When the In2AlSb2As(11-20) surface [P3m1, trigonal] (6.6 Å thick film) is calculated with GGA-PBE, the calculated Eg is 0.2 eV.